Simulation summary

We ran LDA on Ga2AlBAs4 (R3m) and found that its E_form is -0.15 eV per atom.

When hexagonal Cd2InO5Y (P63/mmc) is calculated with PBEsol, the E_form is -1.92 eV per atom.

We ran MACE-MPA-0 (machine-learned potential) on Mg4CdZnAs4 (Pm) and found that its E_form is -0.44 eV per atom.

When tetragonal CuHfN2Na (P-4m2) is calculated with PET-MAD-S 1.6 (machine-learned potential), the E_form is -0.70 eV per atom.

We ran PBEsol on InGa3P3As (P3m1) and found that its E_form is -0.30 eV per atom.

We ran SevenNet-0 (machine-learned potential) on tetragonal PSbTe2Th2 (P-4m2) and found that its E_form is -1.10 eV per atom.

When tetragonal BiGeS4Sb (I-4m2) is calculated with WC, the E_form is -0.26 eV per atom.

We ran PET-OMAD-S (machine-learned potential) on orthorhombic SnTe2Zn (Pmn21) (remark: doubtful: it includes the strain energy of another functional's geometry) and found that its E_form is -0.16 eV per atom.

When tetragonal B2Mn5Si (I4/mcm) is calculated with WC (remark: doubtful: it includes the strain energy of another functional's geometry), the E_form is -0.42 eV per atom.

When rhombohedral GeHfO6Zn2 (R3) is calculated with SevenNet-l3i5+D3(BJ) (machine-learned potential), the E_form is -2.13 eV per atom.

When Y5Si3C (P63/mcm) is calculated with r²SCAN, the E_form is -0.75 eV per atom.

We ran MACE-MPA-0 (machine-learned potential) on Sn2Si3C4Ge (R3m) and found that its E_form is 0.37 eV per atom.

Experiment gives CSi (P63mc) a formation enthalpy of -65.2 kJ/mol (6H, 298 K). We ran PW91 on moissanite-6H (CSi) (remark: doubtful: it includes the strain energy of another functional's geometry) and found that its E_form is -0.25 eV per atom.

When Na3Cl2I (P-3m1) is calculated with PET-MAD-S 1.6 (machine-learned potential), the E_form is -1.91 eV per atom.

When Co2NiSi6 (Immm) is calculated with r²SCAN (remark: doubtful: it includes the strain energy of another functional's geometry), the E_form is -0.43 eV per atom.

In experiments on ZnAg (Pm-3m), the formation enthalpy is -6.27 kJ/mol, or -0.0325 eV/atom (β-brass (B2), 298 K). When β′-ZnAg (Pm-3m) is calculated with PET-OMat-S (machine-learned potential), the E_form is -0.05 eV per atom.